Simulation summary

Bi2Sb2STe5 [Pm] (+3% uniaxial strain along [100]) was studied in PBE+D3(BJ), where its cell parameter a equals 7.609 Å, its cell length b equals 4.231 Å, its lattice parameter c equals 10.16 Å, its crystal density equals 7.016 g/cm3, its average nearest-neighbour interatomic distance equals 2.958 Å and its minimum first-shell distance around Bi equals 2.775 Å.